double perovskite NaLa2RuO6, magnesium-for-sodium substitution, 1 in every 4 substituted by r2SCAN+D3(BJ)-ATM (remark: not the ground state) => net spin moment of the cell 11 μB, largest spin moment on one atom 1.711 μB
tetragonal tungstic oxide [P4/nmm], iridium-for-tungsten substitution, 1 in every 8 substituted by AM05 (remark: doubtful: the moment doesn't fit the electron count, so bands are partly filled on this k-mesh) => net spin moment of the cell 1.444 μB, largest spin moment on one atom 0.387 μB
WMo3S6Te2 [P3m1], iron-for-molybdenum substitution (site 3 of 3), dopant: Fe, 8.33% by PBEsol+SOC => net spin moment of the cell 2.035 μB, largest spin moment on one atom 1.918 μB, largest orbital moment on one atom, in size 0.023 μB
InAl4AsSb4 [R3m], Mg substituting for In, 1 in 4 by PBEsol (remark: doubtful: the moment doesn't fit the electron count, so bands are partly filled on this k-mesh) => net spin moment of the cell 0.555 μB, largest spin moment on one atom 0.063 μB
Ba4OBr6 [P63mc], cesium-for-barium substitution (10-fold site), 1 in every 16 substituted by PBEsol => net spin moment of the cell 1 μB, largest spin moment on one atom 0.268 μB
orthorhombic calcium zirconium oxide, tantalum-for-calcium substitution, 1 in every 8 substituted by AM05 => net spin moment of the cell 0.999 μB, largest spin moment on one atom 0.485 μB
LiNbO3-type ZnTiO3 [R3c], Rh substituting for Zn, 1 in 8 by r2SCAN => net spin moment of the cell 1 μB, largest spin moment on one atom 0.511 μB
wolframite-type ScNbO4 [P2/c], Ba substituting for Nb, 1 in 4 by r2SCAN => net spin moment of the cell 3 μB, largest spin moment on one atom 0.511 μB
wolframite-type gallium orthotantalate [P2/c], sodium-for-tantalum substitution, 1 in every 8 substituted by AM05 => net spin moment of the cell 4.002 μB, largest spin moment on one atom 0.591 μB
Al4Sb3P [P-43m], neutral aluminum vacancy, 32 atoms/cell by TM (remark: doubtful: the moment doesn't fit the electron count, so bands are partly filled on this k-mesh) => net spin moment of the cell 0.630 μB, largest spin moment on one atom 0.059 μB
Na3NpO4 [Fmmm] by MS-B86bl => net spin moment of the cell 8 μB, largest spin moment on one atom 2.177 μB
eitelite Na2MgC2O6, boron-for-carbon substitution, 1 in every 8 substituted by optB88-vdW => net spin moment of the cell 1 μB, largest spin moment on one atom 0.283 μB